DFT results

GGA-PBEsol predicts that a (110)-oriented cubic ordered Ta$_{0.25}$Nb$_{0.75}$ surface in Fm$\bar{3}$m, #225 (11.6 Å film) has a calculated bandgap energy of 0.0 eV.

r²SCAN predicts that the (010) surface of Ti2CSi in Pmc21 (14.1 Å film) has a calculated bandgap energy of 0.0 eV.